First-principles data

According to r2SCAN+U, AuCrO2 [R-3m] has an unsigned quadrupole coupling constant (QCC) of O of 3.40 MHz and a position of the highest-frequency peak in the oxygen NQR spectrum of 1.02 MHz.
At the r2SCAN+U level, MgCr3(SO4)6 [P1] shows a valence band edge splitting ΔEv between spin channels of 0.53 eV and a width of the fully spin-polarized energy window above the CBM of 2.81 eV.
According to r2SCAN meta-GGA, AlZnHf₄C₂ [P6̄m2, No. 187] has a Vzz(Zn) of -13.0 ×10²¹ V/m², an EFG asymmetry parameter η at the Zn site of 0.00, an unsigned quadrupole coupling constant (QCC) of Zn of 38.4 MHz, a position of the highest-frequency peak in the zinc NQR spectrum of 11.5 MHz, a Vzz(Al) of -5.10 ×10²¹ V/m² and an EFG asymmetry parameter η at the Al site of 0.00.
At the r2SCAN+rVV10 shifted to the HSE06 gap level, RbSrCl3 [Pm-3m] shows a RI (long-wavelength limit) of 1.57, a clamped-ion dielectric permittivity ε(∞) of 2.47, an index of refraction n for 589 nm light of 1.59, an Abbe's number of 46, an E_onset (direct absorption, α = 1/μm) of 6.24 eV and a calculated absorption threshold measured from the band-gap energy of 0.24 eV.
At the r2SCAN+rVV10 level, Na4BaSi2Se6 [C2] shows an electron mass parallel to the b-axis of 0.49 mₑ, an electron effective mass in a direction tilted 4 degrees from the a axis of 0.50 mₑ and an effective electron mass at 4° to the ab-plane normal of 5.3 mₑ.
At the r2SCAN+rVV10 level, GdCsS₂ [R3̄m, No. 166] shows a sulfur 3p band centre (filled states only, valence band top at zero) of -1.29 eV.
At the r2SCAN+SOC level, C7H6O4N3S2Cl [P1] shows a SOC-induced valence-band spin splitting of 0.00 meV and an energy separation of the spin-split conduction bands of 0.00 meV.
According to r2SCAN meta-GGA, Cs₇O [P6̄m2, No. 187] has a modulus of elasticity in shear of 0.8 GPa, a modulus of elasticity in tension of 2.1 GPa, a Poisson ratio (ν) of 0.32, a theoretical density of 2.09 g/cm3, a bulk modulus −V(∂P/∂V) of 2.0 GPa and a universal anisotropy factor AU of 0.00.
According to r2SCAN meta-GGA, Ru₄ZrSc₃ [R3̄m, No. 166] has an average atomic basin volume of scandium from Bader analysis of 10.0 Å^3, an average atomic basin volume of zirconium from Bader analysis of 13.1 Å^3 and an average atomic basin volume of ruthenium from Bader analysis of 22.2 Å^3.
According to r2SCAN meta-GGA, Cu₉YCa₂ [R3̄m, No. 166] has a plasma frequency of 4.13 eV, a root-mean-square Fermi velocity of 4.42 ×10⁵ m/s, a ρ·λ of 14.9 ×10⁻¹⁶ Ω m², a minimum plasma frequency of 3.94 eV, a highest plasma frequency ωp in any direction of 4.47 eV and a figure of merit ρλ along the optimal transport axis of 13.2 ×10⁻¹⁶ Ω m².
According to r2SCAN meta-GGA, Y₃Ca [P6̄m2, No. 187] has an electronic DOS at the Fermi energy of 0.72 per eV per atom.
At the r2SCAN meta-GGA level, BaCm₂F₈ [C2/m, No. 12] shows a M_tot of 0.00 μB per formula unit.